First-principles data

r2SCAN+rVV10 gives Ca3SnTe4 (Pm-3m, No. 221) a volume of 32 Å³/atom.

r2SCAN+rVV10 gives the (11-20) facet of TiV2 (P-3m1, No. 164) a surface energy of 2.4 J/m2.

r2SCAN+U predicts that In2NiO4 (P4_122, No. 91) has a largest atomic moment of 1.70 μB, a magnetisation of 0.00 T and a lead of parallel spins over the best other order of -2 meV per magnetic atom.

r2SCAN predicts that AgAl2KTe4 (I4_1/acd, No. 142) has a volume of 35 Å³/atom.

r2SCANh gives Al5Ga2P5S3 (Cmc2_1, No. 36) a volume of 21 Å³/atom.

r2SCAN predicts that Ga3Ni8Ti (P2/m, No. 10) has a shear modulus of 86 GPa and a Young's modulus of 225 GPa.

r2SCAN gives AlGa3N4 (Pmn2_1, No. 31) a shear modulus of 118 GPa and a Young's modulus of 297 GPa.

r2SCAN gives CoHNi2Ti (P4/mmm, No. 123) a volume of 9 Å³/atom.

HSE06+D3 gives S3Y2 (Pnma, No. 62) a theoretical least direct gap of 1.27 eV, a density of 4.43 g/cm³ and an energy above competing phases of -61 meV/atom. Experimentally, S3Y2 (monoclinic, P21/m) has a band gap of 2.58 eV. Experimentally, S3Y2 (δ, P21/m) has a density of 3.87 g/cm³.

r2SCAN gives RbTaO3 (Fd-3m) a net moment of 0.0 μB/atom.

r2SCAN+rVV10 predicts that the (01-14) facet of Mo2NbTc3 (P-3m1, No. 164) has a work function of 4.2 eV.

r2SCAN gives cubic CV an energy of formation of -0.5 eV/atom. In experiments on it, the formation enthalpy is -100.83 kJ/mol (298 K).

r2SCANh predicts that CdSb2 (I4_122, No. 98) has a theoretical band gap of 0.6 eV.

a learned potential predicts that As4BeCd (F222, No. 22) (pair: Be Cd) has a cost of the cheapest exchange of two atoms by a learned potential, in cells that it relaxed and DFT didn't of 0.73 eV and a height of the lowest other order in the smallest cells, or in any if it lies clearly below the crystal, by a learned potential, in cells that it relaxed and DFT didn't of 14 meV per atom.

r2SCAN+U gives HNa2O2V (C2/m, No. 12) a largest atomic moment of 1.54 μB, a magnetisation of 0.00 T and a lead of parallel spins over the best other order of -31 meV per magnetic atom.

r2SCAN predicts that the (120) facet of CsF2GaO (Pbcm, No. 57) has a surface energy of 0.2 J/m2.